[one-shot HSE06 on r2SCAN+rVV10 orbitals and geometries] a free-standing (101) film of 6 cation layers cut from tetragonal (P42/nmc) HfO2, indexed on a 3.6 × 3.6 × 5.2 Å cell, bare, doped with 1 Be for Hf and 1 O vacancy per 45 Å² cell, dopants in the outermost cation layer (remark: the same calculation in r2SCAN+rVV10 missed its lab check; the doped film is only metastable; the doped film is only metastable with the dopants in the middle): segregation energy from the film's middle (negative if favorable) = -2.185 eV per Be